Computed values

At the HSE06 level, cubic intermetallic ScCuZnAl [F-43m] shows a lowest optical phonon frequency at Γ (imaginary shown as negative) of 129.8 cm⁻¹. According to PBEsol, Ca4Zn [I4/mmm] (on the lattice of Sr4Zn) has a lowest optical phonon frequency at Γ (imaginary shown as negative) of 48.21 cm⁻¹.